DFT results

Pt$_{2}$GeSi (P2$_{1}$/m), (010) surface plane, film 7.3 angstroms in thickness by PBE (remark: doubtful) => N(E$_{F}$) 0.355 states/eV per atom
WC-type MoN (P$\bar{6}$m2), (11$\bar{2}$0) surface plane, film 4.3 angstroms in thickness by PBE (remark: doubtful) => N(E$_{F}$) 0.904 states/eV per atom
Ni$_{2}$GeSi (P2$_{1}$/m), (001) surface plane, film 5.8 angstroms in thickness by r2SCAN (remark: doubtful) => N(E$_{F}$) 0.555 states/eV per atom
α-MoSi$_{2}$ (I4/mmm), (110) surface plane, film 11.3 angstroms in thickness by LDA => N(E$_{F}$) 0.354 states/eV per atom
TaMoSe$_{4}$ (Cm), sheet, N = 2 layers by PBEsol => N(E$_{F}$) 0.590 states/eV per atom
PtRu2GaAl2 (Cmmm), (100) surface, 4.2 Å film by r²SCAN+rVV10+SOC (remark: doubtful) => N(E$_{F}$) 0.868 states/eV per atom
CaHfSi$_{2}$ (Amm2) by LDA => N(E$_{F}$) 0.429 states/eV per atom, average band velocity magnitude at E$_{F}$ 4.593 10⁵ m/s, Hill-averaged shear modulus G$_{H}$ 69.85 GPa, polycrystalline Young's modulus (Hill) 171.6 GPa, isotropic Poisson ratio (VRH) 0.228, polycrystalline longitudinal sound velocity 5.691 km/s
CoFe, (110) film, ~12 Å thick by r2SCAN => N(E$_{F}$) 0.378 states/eV per atom, near-E$_{F}$ spin polarization -39.00 %, maximum site-projected spin moment 3.155 Bohr magnetons
PtCdPb (P4/nmm), (100) surface plane, film 14.2 angstroms in thickness by PW91 (remark: doubtful: the k-mesh, or the interpolation on it, may be too coarse) => N(E$_{F}$) 0.480 states/eV per atom
TiMo (Cmmm), (010) surface plane, film 11.7 angstroms in thickness by PBE => N(E$_{F}$) 1.170 states/eV per atom
NiZnGa$_{2}$ (P$\bar{3}$m1), (10$\bar{1}$0) surface plane, film 6.7 angstroms in thickness by PBEsol => N(E$_{F}$) 0.419 states/eV per atom
CoNiB2 (Pmn21), (100) surface, 8.9 Å film by RPBE => N(E$_{F}$) 0.577 states/eV per atom
fluorite-type NiSi$_{2}$, (111) surface plane, film 12.4 angstroms in thickness by r2SCAN => N(E$_{F}$) 0.295 states/eV per atom
B31 NiSi by LDA => N(E$_{F}$) 0.264 states/eV per atom
rock-salt AlAs, (001) surface plane, film 13.1 angstroms in thickness by rSCAN (remark: doubtful) => N(E$_{F}$) 0.366 states/eV per atom
SbGaSe2Te (R3m), sheet, 3 layers by PBE+D3(BJ) => N(E$_{F}$) 0.139 states/eV per atom
NbSSe (P6$_{3}$mc) by r2SCAN => N(E$_{F}$) 0.966 states/eV per atom
WCu (Cmme), (001) surface plane, film 8.0 angstroms in thickness by PBEsol (remark: doubtful) => N(E$_{F}$) 0.749 states/eV per atom
TaNbC$_{2}$ (P$\bar{6}$m2), (11$\bar{2}$0) surface plane, film 5.5 angstroms in thickness by PBE => N(E$_{F}$) 0.258 states/eV per atom
In, (111) film, thickness of about 9 Å, with substitution of the outermost In by Sn by PBE (remark: doubtful) => N(E$_{F}$) 0.696 states/eV per atom
PtNiSi$_{2}$ (Pmc2$_{1}$), (010) surface plane, film 5.9 angstroms in thickness by PBE (remark: doubtful) => N(E$_{F}$) 0.880 states/eV per atom
InP (P4/nmm) by PBE+D3 (remark: doubtful) => N(E$_{F}$) 0.237 states/eV per atom
CsCl-type MgSc, (110) surface plane, film 10.1 angstroms in thickness by PBEsol => N(E$_{F}$) 1.690 states/eV per atom
Ni$_{2}$GaAs (Pmn2$_{1}$), (010) surface plane, film 10.9 angstroms in thickness by PBE (remark: doubtful) => N(E$_{F}$) 0.421 states/eV per atom
VCoCu (Imm2), (010) surface plane, film 10.5 angstroms in thickness by r²SCAN+rVV10 => N(E$_{F}$) 1.019 states/eV per atom
Mn$_{2}$GaAl (Pmmm) by r2SCAN => N(E$_{F}$) 0.479 states/eV per atom, near-E$_{F}$ spin polarization -38.71 %, maximum site-projected spin moment 2.812 Bohr magnetons
TiSSe (P-3m1), sheet, 4 layers by LDA => N(E$_{F}$) 0.268 states/eV per atom
CdIn (Cmmm) by PBE => N(E$_{F}$) 0.431 states/eV per atom
Ni$_{2}$AlAs (Pmn2$_{1}$), (100) surface plane, film 10.6 angstroms in thickness by LDA => N(E$_{F}$) 0.420 states/eV per atom
W$_{2}$Re (Fmmm) by PBEsol => N(E$_{F}$) 0.753 states/eV per atom, average band velocity magnitude at E$_{F}$ 7.025 10⁵ m/s
SnCuO$_{2}$ (P4mm), sheet, N = 2 layers by PBE+D3(BJ) => N(E$_{F}$) 0.250 states/eV per atom
W2NbS4Se2 (Cm) by r²SCAN+D3(BJ)+SOC => N(E$_{F}$) 0.312 states/eV per atom